DFT results

bare AlN(10-10) surface, ordered monolayer of the carboxylic acid C13H23F3O2 (R-COOH → RCOO* + H*, R = 12,12,12-trifluorododecyl, H* on a surface anion), 2.59 molecules per nm², 2 per cell | r²SCAN+rVV10 on rev-vdW-DF2 geometries (remark: not checked against measurements) | grafting energy per molecule from the vapour onto the ungrafted surface (favourable when negative) -5.71 eV
dissociation of adsorbed O2 into 2 O adatoms on Ru(0001) with CO preadsorbed at 5.9 nm⁻², 1.02 nm² cell | rev-vdW-DF2 (remark: this method missed its lab check on clean surfaces' barriers; an adsorbed state may be short-lived; no saddle, as the path falls straight to the products) | top of the proposed energy profile, referenced to the adsorbed reactant 0.07 eV
clean tantalum (110) surface, ordered monolayer of the phosphonic acid C4H11O3P (R-PO(OH)2 → RPO3H* + ½ H2, R = butyl) | r²SCAN+rVV10 on rev-vdW-DF2 geometries (remark: this kind of calculation missed its lab check) | packing density with the lowest energy per molecule among 3.72, 4.35 and 5.21 3.72 molecules/nm²
cluster of 5 Ta atoms on Si(111) with each top Si atom bonded to one CH3, lowest form found, unreacted with the surface | r²SCAN+rVV10 (remark: this method missed its lab check; includes a change of depth between the clusters; rests on an intact structure that is metastable against reacting with the surface) | binding energy relative to separate adsorbed clusters of 3 and 2 atoms (positive if bound) 7.32 eV
InN (P63mc) with O on 1.39% of the N sites (4.5×10²⁰ cm⁻³), periodic array of neutral dopants, at the undoped r2SCAN lattice, no spin-orbit coupling | r²SCAN (remark: not checked against measurements) | VBM energy of the doped crystal relative to the pristine VBM, after alignment at the host cores -0.028 eV | remaining spectral weight at the top of the valence band 98 % | O character of the VBM 0.2 %
ordered Mg0.125Zn0.875Se [F-43m, no. 216], Sn_Zn, an ordered alloy, on the 4b site with 4 Se neighbours at a mean 2.47 Å, in the growth that favours it most, with chemical potentials relative to the elements of 0 eV for Sn and -0.79 eV for Zn | r²SCAN with HSE06 band edges (remark: not checked against measurements) | formation energy at the VBM for charge state +2 -1.18 eV | formation energy at the VBM for charge state +1 -0.09 eV | formation energy at the VBM for charge state 0 1.43 eV | formation energy (EF = Eg/2) 1.16 eV
bilayer of GaSe-type Ga2SSe (Se-Ga-Ga-S from the bottom) on GaS sliding from AbbA BccB to AbbA CaaC stacking, sites lettered from the bottom, anions in capitals, strained to a common lattice | rev-vdW-DF2 (remark: not checked against measurements) | lattice parameter a 3.645 Å | change in the electrostatic potential jump, upper minus lower vacuum 38.7 mV | switchable 2D polarization (half the absolute change in out-of-plane dipole moment per unit area) 0.171 pC/m
orthorhombic Hf0.5Zr0.5O2(100) on amorphous SiO2, O atom (bonded to 2 Si at 1.59 Å with an angle of 145°; 4.7 Å from the defect's centre; 5.8 Å into the amorphous SiO2 from the other interface) at an O vacancy (charge 0; 3.0 Å into the amorphous SiO2 from the interface) in a stack | r²SCAN ΔSCF on HSE06 geometries (remark: atoms' shifts narrowly missed their lab check; one small model of the interface; the alloy is an ordered stand-in) | O 1s core-level shift (CLS) referenced to the same atom in the defect-free cell -0.06 eV
a-C:H with 36 at.% H (modeled as C96H54), reaction C=C + HBr → C(Br)-CH of one molecule with one C=C bond, at one 1.34 Å bond picked for a low transition state, with the attacked C bonded to 3 C, and the double bond's other C to 1 H and 2 C at angles of 119° and 126° to the bond, at the transition state | r²SCAN+rVV10 (remark: the glass is a bond-switching model) | Bader atomic charge Q of the attacked carbon centre -0.03 e | Bader partial charge on the other double-bond C -0.09 e | net Bader charge on the reacting molecule's Br -0.61 e | q_Bader(transferred H) 0.20 e
bare Cu2O(111), reaction TiCl4 → TiCl3* + Cl* (dissociative adsorption), 1.24 nm² cell | RPBE//r²SCAN+rVV10 (remark: not checked against measurements) | ΔEr (separated reactants → product) at the best site found -1.54 eV
HfB2 [P6/mmm, no. 191], N_i diffusion, in the fastest direction, within the (001) plane | PBEsol + harmonic transition-state theory on rescaled r²SCAN geometries and vibrations (remark: not checked against measurements; a lower path may have been missed) | base-10 logarithm of the diffusivity D (m²/s) at 100 °C -23.3 | base-10 logarithm of the diffusivity D (m²/s) at 400 °C -16.1 | base-10 logarithm of the diffusivity D (m²/s) at 800 °C -12.7 | diffusion Ea (local Arrhenius slope, 400 °C) 1.20 eV | log₁₀ of the diffusivity prefactor in m²/s at 400 °C -7.2
c-In2O3, Zn_In-V_In, on the In site with 6 O neighbours at a mean 2.18 Å and the In site with 6 O neighbours at a mean 2.19 Å, net spin 3 μB at charge +1 and 2 μB at charge 0 | HSE (remark: the same atoms are lower as another defect; the spin is unsure; such values missed their lab check) | Franck–Condon relaxation energy in charge state +1 after a vertical transition from charge state 0 0.76 eV | S (q = +1, from the q = 0 geometry) 24 | effective phonon energy at charge +1, +1/0 configuration coordinate 27 meV | Franck–Condon relaxation energy in charge state 0 after a vertical transition from charge state +1 1.08 eV | S (q = 0, from the q = +1 geometry) 31 | effective phonon energy at charge 0, +1/0 configuration coordinate 31 meV